compound, space group, case, functional, remark, result
orthorhombic niobium nickel silicide (NbNiSi), Pnma, "r2SCAN structure, axes b < a < c", r2SCAN + SOC, -, mean Fermi velocity 2.50 ×10⁵ m/s
"chlorinated monoclinic HfO2(-111), with 2.3 terminal Cl and 6.9 bridging Cl per nm²", -, "etch step *HfCl2 + HCl(g) → *HfCl2-Cl + H (on 1 O) (HCl splitting its H-Cl bond), at a site where one Hf atom starts bonded to O at 1.98, O at 2.03, O at 2.06, O at 2.17, O at 2.31, Cl at 2.42, Cl at 2.73 Å, 1.31 nm² cell", HSE06-D3(BJ)//r2SCAN+rVV10, not checked against measurements; includes the strain of a crowded layer, activation barrier (from the adsorbed state) 2.17 eV; transition-state energy (relative to the separated reactants) 1.85 eV; reverse barrier 0.19 eV; overall barrier (largest rise from any state to a later one) 2.17 eV
gas-phase reaction HfCp(NMe2)3 + H2O → HfCp(NMe2)2(OH) + HNMe2, -, -, ωB97M-V//PBE0-D3(BJ), not checked against measurements; the reactants first form a complex; the barrier from the reactants' complex may be much higher, "activation enthalpy at 298 K (one step, from separated reactants) -12.2 kJ/mol; Gibbs energy of activation at 298 K and 1 bar (one step, from separated reactants) 40 kJ/mol; Gibbs energy of activation at 500 K and 1 bar (one step, from separated reactants) 75 kJ/mol; Gibbs energy of activation at 700 K and 1 bar (one step, from separated reactants) 109 kJ/mol"
bare InP(110), -, "surface In atom (bonded to 3 P, and to Br of the adsorbate; 0.2 Å below the adsorbate-free surface's top heavy atom) beside reacted HBr (split into Br (on In) and H (on P)), coverage 0.68 per nm²", r2SCAN on r2SCAN+rVV10 geometries, other products may be lower, "Bader charge of In (ground state) 1.02 e; Bader charge of In (with the core hole, counting its charge) 1.18 e"
a-InGaZnO (In:Ga:Zn = 5:1:3) with one O atom replaced by N, -, "at an O site originally bonded to Zn at 1.91 Å, Zn at 1.98 Å, In at 2.16 Å, In at 2.23 Å", DD-PBE0, "a learned potential made the glass; not checked against measurements, and a related check on crystals missed; one site in one model", "reaction energy of filling the O vacancy (negative if favourable) (from ½N2, charge 0 when empty and -1 when filled, Fermi level at the conduction band minimum) -0.33 eV; reaction energy of filling the O vacancy (negative if favourable) (from ½N2, charge +2 when empty and -1 when filled, Fermi level at the conduction band minimum) -0.31 eV"
SiBr2I2 adsorbed on Si-terminated TiSi(210) (axes b < c < a), -, -, detailed balance with unit sticking on rev-vdW-DF2, "this method missed its lab check on binding energies; an adsorbate has partly split; some starts fell apart, so it may be short-lived", log10 of the desorption rate constant in s⁻¹ (200 °C) -5.8; log10 of the desorption rate constant in s⁻¹ (300 °C) -1.9; log10 of the desorption rate constant in s⁻¹ (400 °C) 0.9
an isolated pair of neutral S and Kr atoms, -, "lowest electronic state found, positive if the Kr end is positive", scalar-relativistic r2SCAN, -, dipole moment (1.1 Å apart) 1.65 D; dipole moment (1.2 Å apart) 1.85 D; dipole moment (1.3 Å apart) 2.14 D; dipole moment (1.4 Å apart) 2.46 D; dipole moment (1.5 Å apart) 2.76 D; dipole moment (1.6 Å apart) 3.03 D
gas-phase dissociation SbCl2(OEt) → SbCl(OEt) + Cl, -, -, ωB97M-V//ωB97X-D3(BJ), not checked against measurements, bond dissociation energy at 0 K 3.55 eV
non-crystalline In–Ga–Zn oxide with [In]:[Ga]:[Zn] = 3:1:2, -, "O atom (bonded to 1 In and 2 Zn at 1.92 to 2.04 Å), defect-free, quenched sample 7", r2SCAN, such values missed their lab check; a learned potential made the glass, quadrupole coupling C_Q of ¹⁷O 3.07 MHz; field-gradient asymmetry η 0.64
clean GaAs (110) facet, -, "reaction Si (adatom) + Ga (top layer) → Si (top layer) + Ga (adatom) (an adatom's exchange into the top layer), 1.35 nm² cell", transition-state theory on HSE06-D3(BJ)//r2SCAN+rVV10, not checked against measurements, log10 of the rate constant of crossing the barrier in s⁻¹ (400 °C) 6.3; log10 of the rate constant of crossing the barrier in s⁻¹ (550 °C) 7.5; log10 of the rate constant of crossing the barrier in s⁻¹ (700 °C) 8.3
pristine Ru(0001), -, "Mo(C6H6)2 adsorbed, 1.01 nm² cell", r2SCAN+rVV10, crowded by its periodic images; the adsorbed molecule has a nearly broken bond, "change in the cell's dipole moment on adsorption (positive if its positive end points outward) 0.96 e Å; change in work function on adsorption -1.75 eV; zero-point correction to the adsorption energy -0.11 eV; harmonic entropy of adsorption (250 °C, 1 bar) -180 J/(mol K)"
NiSi, Pnma, "free-standing 0.77 nm thick (100) film, 12 atomic layers, both faces Si-terminated and cut 0.87 Å above the next Ni layer, with 5.4 H atoms/nm² adsorbed in an ordered layer on the top face", PBEsol on rescaled r2SCAN geometries, not checked against measurements, "adsorption energy per H atom (against ½ H2, negative if bound, without zero-point energy) -0.62 eV"